{"compound": "orthorhombic BaMnSrTe3", "space_group": "Pnma, orthorhombic", "method": "r²SCAN+rVV10", "Ba 5p electron count per atom (filled states)": 6.0, "normalized first moment of the occupied Ba 5p projected density of states about the VBM [eV]": -12.92, "Mn 3d electron count per atom (filled states)": 5.4, "normalized first moment of the occupied Mn 3d projected density of states about the VBM [eV]": -2.93, "Te 5s electron count per atom (filled states)": 1.8, "normalized first moment of the occupied Te 5s projected density of states about the VBM [eV]": -10.18}
{"compound": "triclinic Ag2Ba7Rh2", "space_group": "P-1, triclinic", "method": "r2SCAN", "Ba 5p electron count per atom (filled states)": 6.0, "centroid of the occupied Ba 5p PDOS (EF = 0) [eV]": -14.15, "Rh 4d electron count per atom (filled states)": 9.1, "centroid of the occupied Rh 4d PDOS (EF = 0) [eV]": -1.74, "Ag 4d electron count per atom (filled states)": 9.9, "centroid of the occupied Ag 4d PDOS (EF = 0) [eV]": -4.68}
{"compound": "LaNi2SnGe", "space_group": "P4/nmm", "method": "r2SCAN", "Sn 5s electron count per atom (filled states)": 1.3, "centroid of the occupied Sn 5s PDOS (EF = 0) [eV]": -7.89, "Sn 5p electron count per atom (filled states)": 2.8, "centroid of the occupied Sn 5p PDOS (EF = 0) [eV]": -3.46, "Ge 4s electron count per atom (filled states)": 1.4, "centroid of the occupied Ge 4s PDOS (EF = 0) [eV]": -8.93}
{"compound": "tetragonal S3Sc4Si", "space_group": "I4/mmm, tetragonal", "method": "r2SCAN", "Sc 3d electron count per atom (filled states)": 1.9, "centroid of the occupied Sc 3d PDOS (EF = 0) [eV]": -3.39, "Si 3p electron count per atom (filled states)": 3.4, "centroid of the occupied Si 3p PDOS (EF = 0) [eV]": -2.34, "S 3p electron count per atom (filled states)": 4.8, "centroid of the occupied S 3p PDOS (EF = 0) [eV]": -5.29}
{"compound": "tetragonal CoIr4P3Y2", "space_group": "P-4m2, tetragonal", "method": "r2SCAN", "P 3p electron count per atom (filled states)": 3.6, "centroid of the occupied P 3p PDOS (EF = 0) [eV]": -5.73}
{"compound": "Ba2AcIrO6", "space_group": "C2/m", "method": "r2SCAN", "Ba 5p electron count per atom (filled states)": 5.8, "normalized first moment of the occupied Ba 5p projected density of states about the VBM [eV]": -12.59, "Ac 6d electron count per atom (filled states)": 1.2, "normalized first moment of the occupied Ac 6d projected density of states about the VBM [eV]": -3.69, "Ac 5f electron count per atom (filled states)": 0.6, "normalized first moment of the occupied Ac 5f projected density of states about the VBM [eV]": -3.08}
{"compound": "monoclinic Gd5Ir2", "space_group": "C2/c, monoclinic", "method": "r2SCAN", "Gd 5d electron count per atom (filled states)": 2.1, "centroid of the occupied Gd 5d PDOS (EF = 0) [eV]": -1.96, "Gd 4f electron count per atom (filled states)": 7.0, "centroid of the occupied Gd 4f PDOS (EF = 0) [eV]": -5.38, "Ir 5d electron count per atom (filled states)": 8.0, "centroid of the occupied Ir 5d PDOS (EF = 0) [eV]": -2.78}
{"compound": "orthorhombic Rh2Sn4Y", "space_group": "Pnma, orthorhombic", "method": "r2SCAN", "Y 4d electron count per atom (filled states)": 2.3, "centroid of the occupied Y 4d PDOS (EF = 0) [eV]": -2.88, "Rh 4d electron count per atom (filled states)": 8.5, "centroid of the occupied Rh 4d PDOS (EF = 0) [eV]": -2.85, "Sn 5s electron count per atom (filled states)": 1.4, "centroid of the occupied Sn 5s PDOS (EF = 0) [eV]": -7.96}